Relaxed structures from a DFT study of Si on Hf's site next to Si on Hf's site in HfO2 (P21/c)

They can include metastable forms and reference structures, such as a clean host or a free molecule. Learned potentials proposed many of the starting structures, and made any amorphous part.

A periodic cell (Hf46O96Si2), relaxed in HSE06:
144
Lattice="-4.2489 10.3633 -5.2169 4.2489 10.3633 5.2169 11.0918 -5.1816 -5.2374" pbc="T T T"
O 7.163 4.493 -9.879
O 6.018 6.614 -7.881
O 6.669 9.075 -7.727
O 6.519 3.719 -7.577
O 8.373 5.933 -7.332
O 8.536 0.965 -7.147
O 3.332 6.061 -7.036
O 8.522 11.277 -7.043
Hf 5.111 4.999 -6.763
Hf 5.095 10.159 -6.754
Hf 7.272 7.539 -6.392
Hf 7.32 2.36 -6.307
Hf 2.209 7.559 -6.326
O 9.028 8.607 -6.087
O 8.933 -1.595 -6.018
O 3.88 3.517 -5.982
O 9.017 3.51 -6.011
O -1.281 8.574 -6.032
O 3.888 8.679 -5.997
O 10.682 -3.646 -5.585
O 5.753 1.259 -5.379
O 10.839 1.282 -5.367
O 10.868 6.445 -5.383
O 0.618 6.457 -5.348
O 5.746 6.452 -5.314
O 0.619 11.609 -5.344
O 5.789 11.649 -5.344
O 6.223 3.93 -5.057
O 1.062 9.106 -5.111
O 6.223 9.098 -5.122
O 8.126 6.775 -4.584
O -2.249 11.872 -4.468
O 8.08 1.691 -4.435
O 2.932 6.892 -4.424
O 2.937 12.077 -4.426
O 8.148 12.078 -4.431
Hf 9.754 7.98 -4.198
Hf 9.785 -2.404 -4.146
Hf 4.677 2.82 -4.148
Hf 9.784 2.804 -4.129
Hf -0.402 7.957 -4.145
Hf 4.657 7.993 -4.136
Hf -0.491 13.154 -4.125
Hf 4.636 13.203 -4.129
Hf 9.854 13.276 -4.081
Hf 12.018 10.618 -3.784
Hf 6.887 0.201 -3.707
Hf 11.971 0.208 -3.711
Hf 1.773 5.386 -3.707
Hf 6.887 5.403 -3.713
Hf 12.059 5.38 -3.667
Si -2.853 10.534 -3.699
Hf 1.759 10.589 -3.706
Hf 6.896 10.611 -3.724
Hf 6.875 15.783 -3.705
O -1.591 9.505 -3.451
O 8.582 -0.881 -3.389
O 3.449 4.262 -3.377
O 8.59 4.268 -3.381
O 8.543 9.419 -3.424
O 3.444 9.472 -3.387
O 3.419 14.683 -3.352
O 8.543 14.656 -3.383
O 10.457 6.498 -2.774
O 10.44 11.629 -2.849
O 5.318 11.713 -2.758
O 5.303 1.318 -2.74
O 10.439 1.348 -2.727
O 0.215 6.507 -2.748
O 5.317 6.51 -2.746
O 0.164 11.665 -2.738
O 5.271 16.883 -2.739
O 5.785 -1.335 -2.501
O 0.641 3.813 -2.52
O 5.777 3.847 -2.478
O 10.947 3.852 -2.483
O 0.645 9.031 -2.471
O 5.765 9.049 -2.477
O 10.903 9.024 -2.547
O 0.664 14.157 -2.516
O 5.734 14.242 -2.494
O 7.669 6.122 -1.877
O 7.65 11.274 -1.862
O 2.514 0.874 -1.846
O 7.633 0.903 -1.821
O 2.5 6.043 -1.811
O 12.766 6.05 -1.819
O 2.502 11.26 -1.828
O 2.35 16.583 -1.802
Hf 9.352 10.135 -1.574
Hf -0.857 15.376 -1.566
Hf 4.186 -0.244 -1.537
Hf 4.204 4.94 -1.516
Hf -0.911 4.969 -1.524
Hf 9.352 4.97 -1.541
Hf -0.868 10.141 -1.489
Hf 4.206 10.14 -1.507
Hf 4.178 15.366 -1.53
Hf 1.275 2.362 -1.125
Hf 6.434 2.368 -1.096
Hf 11.626 2.399 -1.056
Hf 1.341 7.551 -1.075
Hf 6.45 7.557 -1.109
Hf 11.573 7.566 -1.122
Hf 1.32 12.74 -1.105
Hf 6.459 12.767 -1.133
Si 1.592 17.857 -0.971
O 8.122 3.52 -0.767
O 3.04 8.656 -0.759
O 8.129 8.698 -0.794
O 3 13.882 -0.783
O 2.998 3.447 -0.749
O 13.355 3.546 -0.704
O 0.04 17.032 -0.309
O 4.902 6.445 -0.189
O 4.895 11.644 -0.167
O 9.984 6.452 -0.148
O 5.305 3.91 0.122
O 10.467 3.933 0.117
O 0.249 3.969 0.103
O 0.26 9.118 0.139
O 10.455 9.111 0.088
O 5.332 14.307 0.091
O 0.2 14.363 0.089
O 5.333 9.095 0.219
O 7.215 12.061 0.741
O 2.105 17.33 0.667
O 2.048 6.905 0.795
O 7.201 6.871 0.754
O 12.28 6.912 0.772
O 2.085 12.073 0.786
Hf 8.903 7.983 1.054
Hf 3.792 13.165 1.063
Hf 3.785 7.921 1.158
Hf 5.961 5.419 1.478
Hf 6.085 10.615 1.466
O 2.532 4.205 1.836
O 7.724 9.462 1.818
O 2.613 14.683 1.785
O 2.733 9.48 1.907
O 4.266 6.261 2.237
O 4.5 11.605 2.422
O 4.958 8.607 3.193
Hf 3.45 10.177 3.805

A periodic cell (Hf46O96Si2, charge -1, net moment 1 μB), relaxed in HSE06:
144
Lattice="-4.2489 10.3633 -5.2169 4.2489 10.3633 5.2169 11.0918 -5.1816 -5.2374" pbc="T T T"
O 7.174 4.489 -9.917
O 6.007 6.618 -7.88
O 6.679 9.068 -7.743
O 6.54 3.725 -7.598
O 8.369 5.917 -7.356
O 8.529 0.971 -7.137
O 3.33 6.04 -7.024
O 8.496 11.254 -7.022
Hf 5.114 4.981 -6.782
Hf 5.108 10.159 -6.766
Hf 7.268 7.531 -6.405
Hf 7.284 2.354 -6.295
Hf 2.215 7.557 -6.322
O -1.13 8.522 -6.066
O 9.031 8.598 -6.099
O 8.923 -1.587 -6.013
O 3.892 3.484 -6.001
O 9.001 3.502 -6.027
O 3.905 8.664 -6.018
O 10.676 -3.643 -5.596
O 10.841 1.281 -5.359
O 10.84 6.417 -5.39
O 5.786 11.644 -5.353
O 5.73 1.243 -5.318
O 0.637 6.439 -5.331
O 5.742 6.441 -5.32
O 0.626 11.616 -5.336
O 10.79 11.559 -5.219
O 6.21 3.919 -5.061
O 1.102 9.11 -5.092
O 6.237 9.098 -5.149
O 8.106 6.774 -4.587
O -2.253 11.887 -4.468
O 8.072 1.687 -4.428
O 2.935 6.905 -4.417
O 2.945 12.084 -4.424
O 8.087 12.138 -4.389
Hf 9.794 -2.405 -4.157
Hf 4.667 7.988 -4.152
Hf 9.737 7.971 -4.205
Hf 4.641 2.799 -4.143
Hf 9.772 2.799 -4.134
Hf -0.342 7.958 -4.107
Hf -0.497 13.17 -4.119
Hf 4.655 13.195 -4.136
Hf 9.876 13.234 -4.099
Hf 6.887 0.195 -3.696
Hf 11.987 0.219 -3.712
Hf 1.78 5.384 -3.693
Hf 6.871 5.388 -3.713
Hf 11.996 5.398 -3.699
Si -2.852 10.524 -3.734
Hf 1.77 10.6 -3.701
Hf 6.897 10.607 -3.733
Hf 11.925 10.564 -3.72
Hf 6.892 15.775 -3.708
O -1.579 9.496 -3.493
O 8.59 -0.877 -3.397
O 3.462 4.287 -3.382
O 8.579 4.272 -3.395
O 8.564 9.446 -3.44
O 3.457 9.477 -3.413
O 3.451 14.681 -3.381
O 8.566 14.672 -3.411
O 10.406 6.519 -2.765
O 5.314 11.697 -2.758
O 5.304 1.318 -2.714
O 10.438 1.351 -2.731
O 0.228 6.525 -2.726
O 5.304 6.505 -2.738
O 10.409 11.649 -2.691
O 0.161 11.682 -2.736
O 5.288 16.878 -2.734
O 5.791 -1.336 -2.498
O 5.775 3.841 -2.471
O 0.656 3.877 -2.514
O 10.914 3.856 -2.485
O 0.65 9.035 -2.47
O 5.783 9.028 -2.535
O 10.891 9.034 -2.534
O 0.67 14.193 -2.505
O 5.775 14.208 -2.505
O 7.643 6.09 -1.867
O 2.499 0.86 -1.821
O 7.63 0.893 -1.812
O 2.511 6.051 -1.801
O 12.729 6.078 -1.843
O 2.5 11.245 -1.832
O 7.617 11.221 -1.83
O 2.489 16.482 -1.782
Hf 4.212 -0.194 -1.561
Hf 4.21 4.947 -1.505
Hf -0.92 4.978 -1.525
Hf 9.341 4.973 -1.541
Hf -0.885 10.129 -1.501
Hf 4.226 10.142 -1.541
Hf 9.331 10.137 -1.539
Hf 4.251 15.313 -1.539
Hf -0.854 15.398 -1.504
Hf 1.268 2.377 -1.139
Hf 6.442 2.375 -1.087
Hf 11.637 2.411 -1.061
Hf 6.432 7.554 -1.111
Hf 11.559 7.571 -1.11
Hf 1.316 12.742 -1.101
Hf 6.463 12.729 -1.094
Hf 1.357 7.554 -1.045
Si 1.89 17.757 -0.901
O 3.012 3.442 -0.76
O 8.136 3.501 -0.78
O 8.146 8.64 -0.815
O 3.038 8.675 -0.769
O 3.029 13.851 -0.819
O 13.414 3.503 -0.748
O 4.89 6.433 -0.154
O 4.872 11.615 -0.156
O 9.98 6.448 -0.14
O 5.316 3.914 0.136
O 10.474 3.94 0.106
O 0.251 3.973 0.099
O 0.229 9.108 0.122
O 5.369 9.089 0.07
O 10.448 9.108 0.099
O 0.245 14.246 0.103
O 5.351 14.295 0.094
O 2.146 17.238 0.689
O 2.063 6.91 0.812
O 7.179 6.885 0.781
O 12.279 6.919 0.772
O 2.07 12.074 0.773
O 7.182 12.08 0.782
Hf 8.891 7.978 1.064
Hf 3.774 13.189 1.06
Hf 3.81 8.01 1.156
Hf 5.95 5.42 1.509
Hf 5.982 10.541 1.503
O 2.56 4.245 1.816
O 7.737 9.494 1.792
O 2.595 14.672 1.798
O 2.548 9.46 1.857
O 4.337 6.391 2.365
O 4.473 11.744 2.418
O 4.866 9.151 2.638
Hf 3.417 10.213 3.719

A periodic cell (Hf46O96Si2, charge -3, net moment 1 μB), relaxed in HSE06:
144
Lattice="-4.2489 10.3633 -5.2169 4.2489 10.3633 5.2169 11.0918 -5.1816 -5.2374" pbc="T T T"
O 7.143 4.56 -9.871
O 6.008 6.627 -7.881
O 6.681 9.071 -7.749
O 6.549 3.721 -7.588
O 8.375 5.935 -7.349
O 8.478 0.908 -7.075
O 3.35 6.04 -7.054
O 8.495 11.259 -7.031
Hf 5.123 4.98 -6.79
Hf 5.117 10.167 -6.774
Hf 7.276 7.54 -6.41
Hf 7.275 2.342 -6.283
Hf 2.232 7.554 -6.32
O 9.04 8.605 -6.094
O 8.903 -1.611 -5.988
O 3.896 3.492 -6.003
O 8.992 3.49 -6.026
O -1.049 8.497 -6.041
O 3.935 8.666 -6.046
O 10.672 -3.627 -5.623
O 10.839 6.414 -5.39
O 5.786 11.647 -5.355
O 5.719 1.24 -5.301
O 10.823 1.28 -5.328
O 0.664 6.432 -5.345
O 5.779 6.442 -5.335
O 0.618 11.61 -5.33
O 6.259 9.11 -5.162
O 6.207 3.924 -5.054
O 1.181 9.115 -5.102
O 10.653 11.432 -5.132
O 8.117 6.786 -4.582
O 3.045 6.858 -4.496
O -2.247 11.905 -4.465
O 8.056 1.705 -4.402
O 2.943 12.083 -4.426
O 8.078 12.156 -4.386
Hf 9.792 -2.404 -4.164
Hf 4.681 7.99 -4.177
Hf 9.752 7.982 -4.199
Hf 4.626 2.829 -4.126
Hf 9.772 2.795 -4.133
Hf -0.304 7.915 -4.108
Hf -0.488 13.179 -4.117
Hf 4.651 13.197 -4.136
Hf 9.919 13.232 -4.116
Hf 6.873 0.202 -3.687
Hf 11.991 0.23 -3.72
Hf 6.878 5.396 -3.718
Hf 11.995 5.394 -3.706
Hf 1.745 5.477 -3.664
Si -2.833 10.541 -3.727
Hf 1.765 10.585 -3.703
Hf 6.905 10.619 -3.732
Hf 11.948 10.566 -3.712
Hf 6.898 15.763 -3.706
O -1.565 9.513 -3.491
O 8.593 -0.864 -3.406
O 3.471 4.32 -3.381
O 8.583 4.282 -3.402
O 3.47 9.473 -3.426
O 8.56 9.45 -3.435
O 3.451 14.676 -3.391
O 8.579 14.657 -3.415
O 10.408 6.512 -2.768
O 5.314 11.704 -2.764
O 5.304 1.336 -2.706
O 10.438 1.355 -2.723
O 5.32 6.516 -2.745
O 0.166 11.695 -2.732
O 10.406 11.662 -2.664
O 5.304 16.88 -2.741
O 0.068 6.456 -2.644
O 5.799 9.035 -2.55
O 5.8 -1.332 -2.507
O 0.664 3.867 -2.509
O 5.786 3.852 -2.463
O 10.902 3.852 -2.48
O 10.871 9.019 -2.525
O 0.638 9.076 -2.455
O 0.672 14.198 -2.5
O 5.774 14.214 -2.511
O 7.652 6.092 -1.87
O 2.488 0.837 -1.817
O 7.628 0.892 -1.804
O 2.503 6.052 -1.787
O 12.735 6.074 -1.849
O 2.516 11.244 -1.843
O 7.612 11.23 -1.821
O 2.501 16.486 -1.782
Hf 4.234 10.138 -1.556
Hf 4.205 -0.233 -1.537
Hf -0.916 4.961 -1.506
Hf 4.208 4.954 -1.512
Hf 9.34 4.969 -1.543
Hf -0.894 10.124 -1.501
Hf 9.334 10.146 -1.537
Hf 4.222 15.336 -1.533
Hf -0.85 15.396 -1.496
Hf 1.276 2.374 -1.153
Hf 6.43 2.372 -1.083
Hf 11.643 2.413 -1.057
Hf 1.325 7.557 -1.094
Hf 6.436 7.561 -1.121
Hf 11.558 7.565 -1.108
Hf 1.321 12.734 -1.1
Hf 6.455 12.756 -1.089
Si 1.772 17.841 -0.879
O 3.023 3.44 -0.767
O 8.137 3.496 -0.788
O 8.154 8.642 -0.816
O 3.027 8.683 -0.785
O 3.026 13.845 -0.817
O 13.417 3.508 -0.745
O 4.897 6.445 -0.165
O 4.883 11.61 -0.168
O 9.98 6.443 -0.142
O 5.382 9.088 0.028
O 5.319 3.921 0.142
O 10.472 3.937 0.103
O 0.252 3.972 0.102
O 0.215 9.105 0.123
O 10.448 9.108 0.103
O 0.278 14.206 0.111
O 5.339 14.303 0.096
O 2.168 17.161 0.723
O 2.058 6.901 0.78
O 7.186 6.889 0.771
O 12.281 6.904 0.772
O 2.093 12.035 0.757
O 7.177 12.11 0.789
Hf 3.794 8.008 1.121
Hf 8.895 7.979 1.069
Hf 3.788 13.198 1.063
Hf 5.959 5.446 1.543
Hf 5.988 10.545 1.479
O 2.548 4.232 1.813
O 7.742 9.495 1.787
O 2.571 14.604 1.839
O 2.492 9.411 1.873
O 4.298 6.379 2.334
O 4.481 11.753 2.407
O 4.816 9.214 2.519
Hf 3.425 10.205 3.704

A periodic cell (Hf46O96Si2, charge -2), relaxed in HSE06:
144
Lattice="-4.2489 10.3633 -5.2169 4.2489 10.3633 5.2169 11.0918 -5.1816 -5.2374" pbc="T T T"
Si 8.083 5.929 -8.533
O 6.527 6.408 -8.129
O 6.635 8.984 -7.735
O 6.48 3.696 -7.643
O 8.483 0.869 -7.05
O 3.441 6.109 -7.105
O 8.491 11.253 -7.059
O 8.68 6.259 -7.033
Hf 5.073 4.899 -6.765
Hf 5.075 10.132 -6.772
Hf 7.295 2.357 -6.333
Hf 2.173 7.558 -6.287
Hf 7.312 7.634 -6.256
O 9.012 -1.695 -6.052
O 3.879 3.493 -5.982
O 9 3.503 -6.048
O 3.971 8.615 -6.044
O 9.002 8.717 -5.966
O -1.319 8.776 -5.825
O 10.764 -3.803 -5.537
O 0.769 6.326 -5.397
O 5.788 6.434 -5.427
O 10.883 6.387 -5.372
O 10.848 11.573 -5.378
O 5.739 1.251 -5.349
O 10.828 1.281 -5.302
O 1.318 9.237 -5.299
O 5.723 11.6 -5.334
O 0.558 11.662 -5.338
O 6.205 3.917 -5.073
O 6.259 9.107 -5.11
O 8.041 1.719 -4.428
O 3.001 6.875 -4.446
O 8.076 6.881 -4.435
O 8.072 12.05 -4.447
O 2.918 12.052 -4.44
O -2.295 12.146 -4.329
Hf 9.808 -2.4 -4.241
Hf 4.661 7.983 -4.151
Hf 9.795 13.208 -4.158
Hf 4.651 2.802 -4.116
Hf 9.754 2.79 -4.134
Hf 9.796 7.985 -4.138
Si -1.24 8.396 -4.12
Hf -0.429 13.191 -4.125
Hf 4.624 13.153 -4.132
Hf 6.888 0.191 -3.722
Hf 11.988 0.231 -3.716
Hf 1.736 5.445 -3.706
Hf 6.886 5.386 -3.712
Hf 11.988 5.377 -3.707
Hf 1.727 10.486 -3.73
Hf 6.894 10.589 -3.7
Hf 11.995 10.58 -3.722
Hf 6.877 15.768 -3.705
O 8.609 -0.881 -3.455
O -2.26 9.695 -3.475
O 3.451 4.26 -3.381
O 8.576 4.295 -3.405
O 8.582 9.44 -3.392
O 3.509 9.483 -3.431
O 8.548 14.65 -3.417
O 3.467 14.662 -3.409
O 5.345 6.504 -2.764
O 10.417 11.618 -2.77
O 0.173 11.666 -2.759
O 5.307 16.87 -2.753
O 5.311 1.305 -2.723
O 10.419 1.321 -2.728
O 10.41 6.503 -2.75
O 5.335 11.701 -2.737
O 5.801 -1.359 -2.582
O 0.317 6.392 -2.566
O 0.662 3.782 -2.506
O 5.79 3.83 -2.485
O 10.872 3.836 -2.497
O 5.805 9.024 -2.508
O 10.927 9.014 -2.538
O 0.675 14.194 -2.5
O 5.786 14.214 -2.487
O 0.933 9.214 -2.24
O 2.641 6.136 -1.859
O 12.714 6.055 -1.856
O 2.587 11.309 -1.853
O 2.527 0.896 -1.815
O 7.624 0.862 -1.836
O 7.633 6.057 -1.819
O 7.645 11.253 -1.832
O 2.51 16.452 -1.779
Hf 4.261 -0.235 -1.506
Hf 4.215 4.946 -1.53
Hf -0.852 5.019 -1.54
Hf 9.331 4.952 -1.524
Hf -0.778 10.06 -1.522
Hf 4.227 10.144 -1.545
Hf 9.35 10.146 -1.55
Hf -0.889 15.324 -1.525
Hf 4.238 15.337 -1.502
Hf 1.294 2.348 -1.13
Hf 6.436 2.345 -1.083
Hf 11.543 2.369 -1.08
Hf 1.343 7.538 -1.117
Hf 6.449 7.555 -1.101
Hf 11.577 7.552 -1.116
Hf 1.362 12.709 -1.104
Hf 6.432 12.734 -1.087
Hf 1.243 17.962 -1.114
O 3.017 3.477 -0.75
O 8.138 3.453 -0.808
O 13.142 3.538 -0.794
O 3.099 8.643 -0.79
O 8.15 8.665 -0.788
O 3.038 13.84 -0.792
O 4.908 6.43 -0.124
O 10.008 6.438 -0.137
O 4.891 11.604 -0.138
O 0.1 19.379 -0.051
O 5.36 3.925 0.131
O 10.425 3.914 0.12
O 0.252 3.968 0.097
O 5.395 9.098 0.099
O 10.479 9.104 0.065
O 5.36 14.225 0.132
O 0.256 14.26 0.111
O 0.208 9.072 0.165
O 2.1 6.857 0.766
O 7.21 6.877 0.783
O 12.337 6.88 0.756
O 7.228 12.023 0.768
O 2.076 12.061 0.79
O 1.891 17.478 0.874
Hf 3.799 7.989 1.056
Hf 8.921 7.982 1.068
Hf 3.797 13.162 1.082
Hf 6.032 5.41 1.532
Hf 6.031 10.56 1.514
O 2.598 4.29 1.835
O 2.59 9.447 1.813
O 2.641 14.721 1.768
O 7.696 9.401 1.892
O 4.465 11.649 2.425
O 4.437 6.508 2.48
O 4.928 9.024 2.662
Hf 3.357 10.142 3.705
